DFT results

- bare Ti(0001), N atom (in C6H12NSi2; bonded to 2 Si, and to 3 Ti of the surface) of reacted SiMe3(NHSiMe3) (split into C6H12NSi2 (on Ti) and 7 × H (on Ti)), coverage 0.84 per nm²: PBEsol ΔSCF on r²SCAN+rVV10 geometries (remark: not checked against measurements; other products may be lower) core-level N 1s binding-energy shift (relative to N bonded to H and 2 Si in gaseous SiMe3(NHSiMe3), after adding the adsorbate-free surface's work function) -1.19 eV
- pristine NiSi(010) in the Pnma setting with b as the smallest lattice parameter, N atom (bonded to 2 C and W, and to Si of the surface; one of 2 alike) of intact adsorbed W(NtBu)2(NMe2)2, θ = 0.44 nm⁻²: RPBE ΔSCF on r²SCAN+rVV10 geometries (remark: not checked against measurements; the thin slab distorts; the surface is metastable, as it has a lower form; partly dissociated, with a bond stretched by over 18%) core-level N 1s binding-energy shift (relative to N bonded to 2 C and W in gaseous W(NtBu)2(NMe2)2, after adding the adsorbate-free surface's work function) 0.46 eV
- hydroxylated monoclinic ZrO2(-111), with 4.5 bridging OH per nm², N atom (bonded to 3 C, and to Zr of the surface) of intact adsorbed NEt3, coverage 0.75 per nm²: PBEsol ΔSCF on r²SCAN+rVV10 geometries (remark: not checked against measurements) core-level N 1s binding-energy shift (relative to N bonded to 3 C in gaseous NEt3) -0.22 eV
- pseudomorphic Al0.25Ga0.75N on GaN(0001), N atom (bonded to 1 Al at 1.90 Å and 3 Ga at 1.94 to 1.98 Å; 3.2 Å from the defect's centre; 6.0 Å into the Al0.25Ga0.75N from the interface at the Ga face (0001) of GaN) at an N vacancy (charge +1; 6.1 Å into the Al0.25Ga0.75N from the interface at the Ga face (0001) of GaN) in a stack: r²SCAN ΔSCF on HSE06 geometries (remark: atoms' shifts narrowly missed their lab check; one small model of the interface; the alloy is an ordered stand-in; includes this model's interface dipole) E_B(N 1s) − ⟨E_B⟩(N 1s inside defect-free GaN) 0.30 eV
- SiO₂ on (11̄00)-oriented GaN, N atom (bonded to 3 Ga at 1.85 Å; 0.0 Å from the defect's centre; 0.8 Å into the GaN from the interface) at an N dangling bond (backed by three Ga) (charge -1; 0.8 Å into the GaN from the interface) in a stack: r²SCAN ΔSCF on HSE06 geometries (remark: atoms' shifts narrowly missed their lab check; one small model of the interface) ΔBE (N 1s, same atom, with defect minus without) -2.83 eV
- Ru(0001)-(2×2) with 0.25 ML of O in hcp sites, N atom (bonded to 2 H and C, and to Ru of the surface) of intact adsorbed (3-aminopropyl)triethoxysilane, θ = 0.57 nm⁻²: RPBE ΔSCF on r²SCAN+rVV10 geometries (remark: not checked against measurements) core-level N 1s binding-energy shift (relative to N bonded to 2 H and C in gaseous APTES, after adding the adsorbate-free surface's work function) 0.23 eV
- Si3N4 on Si(111), N atom (bonded to 3 Si at 1.69 to 1.77 Å; 3.5 Å from the defect's centre; 0.7 Å into the amorphous Si3N4 from the interface) at an N vacancy (charge +1; 1.2 Å into the amorphous Si3N4 from the interface) in a stack: HSE06 ΔSCF (remark: atoms' shifts narrowly missed their lab check; one small model of the interface; atoms move off their sites) E_B − ⟨E_B⟩ for N 1s (average taken inside the amorphous Si₃N₄ without the defect) 0.27 eV
- am-Al₂O₃ with a surface OH concentration of 7.2 per nm², N atom (in C16H41N4Ta; bonded to H, 2 C and Ta; donating an H bond to O) of reacted Ta(NtBu)(NEt2)3 (turned into C16H41N4Ta (with H2 from the slab, on O)), θ = 0.45 nm⁻²: PBEsol ΔSCF on r²SCAN+rVV10 geometries (remark: not checked against measurements; one small patch, and a learned potential made the glass; the surface is metastable, as it has a lower form; other products may be lower) N 1s core-electron binding-energy shift compared with N bonded to 2 C and Ta in isolated gas-phase Ta(NtBu)(NEt2)3 1.29 eV
- Si(100)(2×1) with 0.5 ML OH and 0.5 ML H paired on each dimer, with OH confined to one side of the row, N atom (bonded to 2 C and Hf; one of 4 alike) of intact adsorbed Hf(NEtMe)4, θ = 0.42 nm⁻²: PBEsol ΔSCF on r²SCAN+rVV10 geometries (remark: not checked against measurements; the surface is metastable, as it has a lower form; at best metastable, as a reacted form is lower) nitrogen 1s core-level shift (CLS) from the N site with 2 C and one Hf as nearest neighbours in an isolated Hf(NEtMe)4 molecule -0.42 eV
- monoclinic HfO₂(001) film with TaN(001) top and bottom electrodes, N atom (bonded to 1 Ta at 1.97 Å and 2 Hf at 2.02 to 2.08 Å; 0.2 Å from the defect's centre; 1.9 Å into the monoclinic HfO2(001) from the electrode's outer plane) at an O vacancy (2.0 Å into the monoclinic HfO2(001) from the electrode's outer plane) in a stack: LAK ΔSCF on r²SCAN geometries (remark: atoms' shifts narrowly missed their lab check; one small model of the interface; the stack has a lower, rebuilt form; atoms move off their sites) ΔBE (N 1s, same atom, with defect minus without) -0.48 eV
- monoclinic HfO2 (P21/c), N on O's site next to Ta on Hf's site, charge 0, on the O site with 4 Hf at 2.14 to 2.25 Å, atom: N with 1 Ta at 1.97 Å, 3 Hf at 2.17 to 2.25 Å and 1 O at 2.56 Å, part of the defect: r²SCAN ΔSCF (remark: such values missed their lab check) N 1s core-level binding energy shift relative to substitutional N on the O site in charge state -1 0.64 eV, N 1s initial-state CLS vs. N_O (q = -1) 0.72 eV, final-state contribution to the N 1s core-level shift relative to N on the O site in charge state -1 -0.08 eV
- A-type La₂O₃, complex formed by a nitrogen substitutional on oxygen and a silicon substitutional on lanthanum, charge -2, on the O site with 6 La at 2.73 Å, atom: N with 1 Si at 1.81 Å and 5 La at 2.55 to 2.90 Å, part of the defect: r²SCAN ΔSCF (remark: such values missed their lab check) N 1s core-level binding energy shift relative to substitutional N on the O site in charge state -1 0.37 eV, N 1s initial-state CLS vs. N_O (q = -1) 0.24 eV, final-state contribution to the N 1s core-level shift relative to N on the O site in charge state -1 0.13 eV
- h-BN (P6₃/mmc, no. 194), complex formed by a magnesium substitutional on boron and hydrogen at an interstitial site, at the measured lattice, charge 0, atom: N with 1 H at 1.02 Å, 2 B at 1.45 Å and 1 Mg at 2.10 Å, 1.0 Å from the defect: HSE06 ΔSCF on r²SCAN geometries (remark: such values missed their lab check) N 1s binding energy shift with respect to the pristine bulk 0.45 eV
- SiO₂/Si₃N₄, N atom (bonded to 3 Si at 1.68 to 1.86 Å; 2.9 Å from the defect's centre; 6.3 Å into the amorphous Si3N4 from the other interface) at an N vacancy (charge -3; 6.2 Å into the amorphous Si3N4 from the interface) in a stack: PBEsol ΔSCF on HSE06 geometries (remark: atoms' shifts narrowly missed their lab check; one small model of the interface; not converged with the cell's size) E_B − ⟨E_B⟩ for N 1s (average taken inside the amorphous Si₃N₄ without the defect) -2.14 eV, N 1s core-level shift in the initial-state approximation, relative to the average for atoms inside the amorphous Si₃N₄ in the absence of the defect -1.90 eV, final-state term in ΔE_B(N 1s), taking the interior mean of the defect-free amorphous Si₃N₄ as zero -0.24 eV
- AlN, complex formed by a zirconium substitutional on aluminum and a native nitrogen interstitial, charge -2, atom: N with 5 Al at 1.94 to 2.05 Å, 1 Zr at 2.12 Å and 3 N at 2.28 to 2.31 Å, part of the defect: r²SCAN ΔSCF (remark: such values missed their lab check) N 1s binding energy shift with respect to the pristine bulk -3.12 eV, initial-state N 1s binding-energy shift with respect to the pristine crystal -2.80 eV, screening contribution to the N 1s binding-energy shift with respect to the pristine crystal -0.32 eV
- Al2SiO5 on GaN(0001), N atom (bonded to 1 Ge at 1.80 Å and 3 Ga at 2.00 to 2.08 Å; bonded to the added Ge; 1.5 Å into the GaN from the interface at the Ga face (0001) of GaN) at a Ga dangling bond (backed by three N) with Ge in place of the Ga (charge +2; 1.3 Å into the GaN from the interface at the Ga face (0001) of GaN) in a stack: r²SCAN ΔSCF on HSE06 geometries (remark: atoms' shifts narrowly missed their lab check; one small model of the interface) ΔBE (N 1s, same atom, with defect minus without) 1.86 eV
- bare Pd(111), N atom (bonded to 2 C and Si, and to Pd of the surface) of intact adsorbed SiMe3(NMe2), coverage 0.95 per nm²: r²SCAN ΔSCF on r²SCAN+rVV10 geometries (remark: not checked against measurements) core-level N 1s binding-energy shift (relative to N bonded to 2 C and Si in gaseous SiMe3(NMe2), after adding the adsorbate-free surface's work function) 0.29 eV, initial-state N 1s CLS (ref.: N bonded to 2 C and Si in gas-phase DMATMS, work function Φ of the adsorbate-free surface added) 3.00 eV, final-state term of ΔE_B(N 1s) relative to N bonded to 2 C and Si in gaseous (CH3)3SiN(CH3)2 (adsorbate-free work function φ added to the surface E_B) -2.71 eV
- Al₀.₂₅Ga₀.₇₅N with Si₃N₄ films on its polar faces, N atom (bonded to 2 Si at 1.62 to 1.69 Å with an angle of 117°; 2.4 Å from the defect's centre; 3.9 Å into the amorphous Si3N4 from the interface at the N face (000-1) of Al0.25Ga0.75N) at interstitial H (charge -1; 5.4 Å into the amorphous Si3N4 from the interface at the N face (000-1) of Al0.25Ga0.75N) in a stack: r²SCAN ΔSCF on HSE06 geometries (remark: atoms' shifts narrowly missed their lab check; one small model of the interface; includes a wider rearrangement of the stack) ΔBE (N 1s, same atom, with defect minus without) -2.23 eV
- Mo(110)-(2×1) with 0.5 ML of O in threefold hollow sites, N atom (in C6H14N; bonded to 2 C, and to 2 Mo of the surface) of the adsorbed product of the step SiH3(NiPr2) → SiH3* + NiPr2*, θ = 0.89 nm⁻²: PBEsol ΔSCF on r²SCAN+rVV10 geometries (remark: not checked against measurements; the product may have lower forms) ΔBE(N 1s) vs. N bonded to 2 C and Si in SiH₃(NiPr₂)(g) (adsorbate-free surface work function added) -0.66 eV
- (101) surface of α-cristobalite SiO₂ with a single-silanol density of 4.9 nm⁻², N atom (in C7H14HfN3; bonded to H, N and Hf; accepting an H bond from O, donating an H bond to O) of the adsorbed product of the step O-Hf(C5H5)(NMe2)2* + N2H4 → O-Hf(C5H5)(NMe2)(NHNH2)* + HNMe2 (earlier: HfCp(NMe2)3 binds at O-H and loses NMe2 as HNMe2), θ = 0.61 nm⁻²: HSE06 ΔSCF on r²SCAN+rVV10 geometries (remark: not checked against measurements; the product may have lower forms) ΔE_B(N 1s) relative to N coordinated by 2 H and one N in N₂H₄ gas -1.38 eV
- hydroxylated cubic bixbyite In₂O₃(111) (3.4 bridging OH/nm²), N atom (in C12H33HfN4; bonded to 2 C and Hf; N-C 1.47 Å, N-Hf 2.11 Å) of reacted Hf(NEtMe)4 (turned into C12H33HfN4 (with H from the slab, on O)), θ = 0.56 nm⁻²: PBEsol ΔSCF on r²SCAN+rVV10 geometries (remark: not checked against measurements; other products may be lower) nitrogen 1s core-level shift (CLS) from the N site with 2 C and one Hf as nearest neighbours in an isolated Hf(NEtMe)4 molecule -0.25 eV
- Al₂O₃ on (0001)-oriented GaN, N atom (bonded to 4 Ga at 1.87 to 1.97 Å; 3.1 Å from the defect's centre; 1.7 Å into the GaN from the interface at the Ga face (0001) of GaN) at an N vacancy with added F (charge +2; 1.3 Å into the GaN from the interface at the Ga face (0001) of GaN) in a stack: PBEsol ΔSCF on HSE06 geometries (remark: atoms' shifts narrowly missed their lab check; one small model of the interface; the glass has partly ordered) ΔBE (N 1s, same atom, with defect minus without) 0.89 eV, N 1s core-level shift in the initial-state approximation, with respect to the same atom in the absence of the defect 0.91 eV, final-state relaxation contribution to the N 1s BE shift vs. the same atom with no defect -0.02 eV
- clean InP(110), N atom (bonded to H and 2 Si, and to In of the surface) of intact adsorbed SiMe3(NHSiMe3), θ = 0.68 nm⁻²: HSE06 ΔSCF on r²SCAN+rVV10 geometries (remark: not checked against measurements) N 1s binding energy shift referenced to N bonded to H and 2 Si in gaseous SiMe3(NHSiMe3) 0.42 eV
- GaN, complex formed by a scandium substitutional on gallium and lithium at an interstitial site, charge +1, atom: N with 1 Li at 1.90 Å, 3 Ga at 1.98 to 2.00 Å and 1 Sc at 2.08 Å, 1.9 Å from the defect: HSE06 ΔSCF on r²SCAN geometries (remark: such values missed their lab check) N 1s binding energy shift with respect to the pristine bulk 0.22 eV
- ordered Hf₀.₅Zr₀.₅O₂ (Pc, no. 7), complex formed by a nitrogen substitutional on oxygen and a scandium substitutional on hafnium, polar orthorhombic phase, Hf and Zr in alternate (001) planes, charge +2, on the O site with 2 Hf at 2.04 to 2.13 Å and 1 Zr at 2.17 Å, atom: N with 2 O at 1.47 Å, 1 Sc at 2.09 Å and 1 Hf at 2.26 Å, part of the defect: PBEsol ΔSCF on r²SCAN geometries (remark: such values missed their lab check) N 1s core-level binding energy shift relative to substitutional N on the O site in charge state -1 5.48 eV
- Si₂N₂O film on the Si(001) substrate, N atom (bonded to 4 Si at 1.79 to 1.93 Å; 4.4 Å from the defect's centre; 0.6 Å into the amorphous Si2N2O from the interface) at an N vacancy (charge +1; 3.2 Å into the amorphous Si2N2O from the interface) in a stack: PBEsol ΔSCF on HSE06 geometries (remark: atoms' shifts narrowly missed their lab check; one small model of the interface) ΔBE (N 1s, same atom, with defect minus without) 1.61 eV, N 1s core-level shift in the initial-state approximation, with respect to the same atom in the absence of the defect 1.76 eV, final-state relaxation contribution to the N 1s BE shift vs. the same atom with no defect -0.15 eV
- TiN(001)/m-ZrO₂(010)/TiN(001) stack with 5.5 extra O atoms per nm², N atom (bonded to 5 Ti at 2.06 to 2.10 Å; 2.2 Å from the defect's centre; 4.3 Å into the electrode from the electrode's outer plane) at a Ti vacancy (4.3 Å into the electrode from the electrode's outer plane) in a stack: LAK ΔSCF on r²SCAN geometries (remark: atoms' shifts narrowly missed their lab check; one small model of the interface) ΔBE (N 1s, same atom, with defect minus without) -0.65 eV
- bare β-Si3N4(0001), N atom (in C5H16NSi2; bonded to H and 2 Si, and to Si of the surface; donating an H bond to N) of reacted SiMe3(NHSiMe3) (split into C5H16NSi2 (on N and Si) and CH3 (on Si)), coverage 0.67 per nm²: HSE06 ΔSCF on r²SCAN+rVV10 geometries (remark: not checked against measurements; the surface is metastable, as it has a lower form; other products may be lower) N 1s binding energy shift referenced to N bonded to H and 2 Si in gaseous SiMe3(NHSiMe3) 1.46 eV
- hydroxyl-terminated wurtzite ZnO(0001) with bridging OH at a surface density of 5.6 nm⁻², N atom (in H3N2; bonded to 2 H and N, and to Zn of the surface; donating an H bond to O) of the adsorbed product of the step OH* + N2H4 → NHNH2* + H2O, θ = 0.92 nm⁻²: r²SCAN ΔSCF on r²SCAN+rVV10 geometries (remark: not checked against measurements; the slab has an unscreened polarization field; the product may have lower forms) ΔE_B(N 1s) relative to N coordinated by 2 H and one N in N₂H₄ gas -2.56 eV, initial-state N 1s binding energy shift with respect to N bound to 2 H and another N in gaseous N₂H₄ -0.18 eV, core-hole screening contribution to the N 1s binding energy shift with respect to N bound to 2 H and another N in gaseous N₂H₄ -2.38 eV
- Ir(111), with a quarter layer of O in fcc hollows (2×2), N atom (bonded to H, and to 3 Ir of the surface) of intact adsorbed NH, coverage 0.98 per nm²: RPBE ΔSCF on r²SCAN+rVV10 geometries (remark: not checked against measurements) N 1s BE shift from N with 3 bonded H neighbors in NH₃ vapor (WF of the adsorbate-free surface added) -1.91 eV
- am-InGaZnO₄ with a surface OH concentration of 6.9 per nm², N atom (in C2H7GaNO; bonded to 2 C and Ga, and to Ga of the surface) of the adsorbed product of the step O-Ga(NMe2)2* + H2O → O-Ga(NMe2)(OH)* + HNMe2 (earlier: Ga(NMe2)3 monomer binds at O-H and loses NMe2 as HNMe2), θ = 0.86 nm⁻²: HSE06 ΔSCF on r²SCAN+rVV10 geometries (remark: not checked against measurements; one small patch, and a learned potential made the glass; the surface is metastable, as it has a lower form; the product may have lower forms) core-level N 1s binding-energy shift (relative to N bonded to 2 C and Ga in gaseous Ga(NMe2)3) 0.60 eV
- H-covered Ge(100)-p(2×1) with all dimers doubly occupied (one H per dimer Ge), N atom (in C4H12NSi; bonded to 2 C and Si) of the adsorbed product of the step Ge-H* + SiH2(NEt2)2 → Ge-SiH2(NEt2)* + HNEt2, θ = 0.78 nm⁻²: HSE06 ΔSCF on r²SCAN+rVV10 geometries (remark: not checked against measurements; the product may have lower forms) core-level N 1s binding-energy shift relative to N bonded to 2 C and Si in gaseous SiH2(NEt2)2 -0.76 eV